Crystal	Space group	Theory	Result
monoclinic RbSeO2Cl	#11	r2SCAN	average Rb Bader charge 0.90 e; average Se Bader charge 1.85 e; average Cl Bader charge -0.59 e; average O Bader charge -1.08 e
orthorhombic In3AgSr	#63	r2SCAN	average Sr Bader charge 1.41 e; average Ag Bader charge -0.75 e; average In Bader charge -0.22 e
cubic Ni4CoZr	#216	r2SCAN	average Zr Bader charge 1.67 e; average Co Bader charge 0.01 e; average Ni Bader charge -0.42 e
hexagonal Au6Sr2Ge3	#189	r2SCAN	average Sr Bader charge 1.46 e; average Au Bader charge -0.58 e; average Ge Bader charge 0.18 e
trigonal HfInS2	#156	r2SCAN+rVV10	average In Bader charge 0.33 e; average Hf Bader charge 2.11 e; average S Bader charge -1.22 e
HfCo3B	Pm-3m	r2SCAN	average Hf Bader charge 1.71 e; average Co Bader charge -0.39 e; average B Bader charge -0.53 e
triclinic Al(C4O4)(OH)·3H2O	#2	r2SCAN+rVV10	average Al Bader charge 2.61 e; average H Bader charge 0.65 e; average C Bader charge 0.88 e; average O Bader charge -1.34 e
Ta2NbS6	C2/m	r2SCAN+rVV10	average Ta Bader charge 2.03 e; average Nb Bader charge 1.68 e; average S Bader charge -0.96 e
rhombohedral Pb2LiKBr6	#146	r2SCAN+rVV10	average K Bader charge 0.84 e; average Li Bader charge 0.92 e; average Pb Bader charge 1.21 e; average Br Bader charge -0.70 e
monoclinic Ga2Pt8Fe	#12	r2SCAN	average Fe Bader charge 1.00 e; average Pt Bader charge -0.37 e; average Ga Bader charge 0.96 e
monoclinic Zr4BTe4	#12	r2SCAN	average Zr Bader charge 1.60 e; average B Bader charge -2.25 e; average Te Bader charge -1.04 e
tetragonal Fe5Hf2SiB2	#127	r2SCAN	average Hf Bader charge 1.59 e; average Fe Bader charge -0.24 e; average Si Bader charge -0.25 e; average B Bader charge -0.86 e
C7H5I2O2Re	C2/m	r2SCAN+rVV10	average Re Bader charge 1.23 e; average H Bader charge 0.13 e; average C Bader charge 0.15 e; average O Bader charge -1.19 e; average I Bader charge -0.30 e
monoclinic Sn2Zn2RbCs3	#6	r2SCAN	average Cs Bader charge 0.67 e; average Rb Bader charge 0.71 e; average Zn Bader charge -0.27 e; average Sn Bader charge -1.09 e
hexagonal NpLaCl6	#174	r2SCAN+U	average La Bader charge 2.14 e; average Np Bader charge 2.14 e; average Cl Bader charge -0.71 e
tetragonal Ga3ZnMg4Ba2	#115	r2SCAN	average Ba Bader charge 1.18 e; average Mg Bader charge 1.30 e; average Zn Bader charge -1.20 e; average Ga Bader charge -2.12 e